Computed values

At the MS1 level, tetragonal ZnAuCuGeTe4 in #82 (remark: doubtful: it includes the strain energy of another functional's geometry) shows a formation energy of -0.16 eV per atom.
According to r2SCAN+D3(BJ), YScZn2 in P4/mmm has a formation energy of -0.41 eV per atom.
At the LDA level, tetragonal Mg2STe in #122 (remark: doubtful: it includes the strain energy of another functional's geometry) shows a formation energy of -1.15 eV per atom.
At the r²SCAN level, Cd2AlNO2 in Cmc21 shows a formation energy of -1.41 eV per atom.
At the SevenNet-0 (machine-learned potential) level, rhombohedral WV3Ta2 in #166 shows a formation energy of -0.13 eV per atom.
At the r²SCAN level, monoclinic In2Ag3I5 in #12 shows a formation energy of -0.48 eV per atom.
According to r²SCAN, orthorhombic Zn3MgTe4 in #38 has a formation energy of -0.67 eV per atom.
According to LDA, cubic Y3MgO in #221 has a formation energy of -1.42 eV per atom.
According to r²SCAN, Hf3GeC in Cmcm has a formation energy of -0.89 eV per atom.
At the r2SCAN+rVV10 level, orthorhombic AuCs2As in #63 shows a formation energy of -0.63 eV per atom.
At the PBEsol level, trigonal LuLiSTe in #156 shows a formation energy of -1.50 eV per atom.
According to LDA, rhombohedral AlB4As5 in #160 has a formation energy of 0.00 eV per atom.
According to HSE06, orthorhombic ZnNiY2Si2 in #25 has a formation energy of -0.78 eV per atom.
At the PBEsol level, Mg2SeS3 in Pm (remark: doubtful: it relaxed to a cell whose proportions differ from the given one's by over 8%) shows a formation energy of -0.83 eV per atom.
According to HSE06, cubic Ir4YSr in #216 has a formation energy of -0.55 eV per atom.
According to MACE-MPA-0 (machine-learned potential), TiZr3Mo2C3 in P3m1 has a formation energy of -0.44 eV per atom.